{"compound": "MnCuCdAl", "space_group": "P4mm, No. 99", "method": "WC", "magnetic moment [μB/atom]": 0.6}
{"compound": "magnesium phosphide", "space_group": "Pn-3m, No. 224", "system": "(111) facet, 3.5 Å thick", "method": "PBE+D3", "remark": "doubtful: it includes the strain energy of another functional's geometry", "surface energy [J/m2]": 0.8}
{"compound": "TaRu", "space_group": "R-3m, No. 166", "system": "Nb_Ta center, substituted fraction x = 1/16", "method": "r2SCAN meta-GGA", "density of states within about 0.4 eV of the Fermi level [states/eV per atom]": 0.946}
{"compound": "Ge2SbAuTe5", "space_group": "P3m1, No. 156", "system": "Bi_Ge center (site 1 of 2), substituted fraction x = 1/8", "method": "rVV10", "density of states within about 0.4 eV of the Fermi level [states/eV per atom]": 0.501}
{"compound": "vacancy-ordered double perovskite Rb2PtBr6", "space_group": "Fm-3m", "system": "neutral Br interstitial, 36-atom cell", "method": "GGA-PBE", "largest shift of a host atom [Å]": 0.692}
{"compound": "Sn2Hf3GeSi2O16", "space_group": "Pmm2, No. 25", "method": "GGA-PBE", "remark": "doubtful: it includes the strain energy of another functional's geometry", "energy of mixing from SnGe2SiO8 and SnHf2SiO8 in the Imm2 structure [meV/atom]": 13.85}
{"compound": "VW2Si6", "space_group": "C2/m, No. 12", "method": "GGA-PBEsol", "shortest distance between two atoms [Å]": 2.516}
{"compound": "HfNb2Mo3N6", "space_group": "P-62m, No. 189", "method": "PET-OMat-S (machine-learned potential)", "volume [Å³/atom]": 11}